Calculated properties

[r²SCAN] α-LiAlH4 [P21/c]: mean energy to give off all its H2 = 0.49 eV per molecule, mass that it can give off as H2 = 10.62 %
[r²SCAN] H3 Li1 Mn1 [Pmmn]: mean energy to give off all its H2 = 0.75 eV per molecule, mass that it can give off as H2 = 4.66 %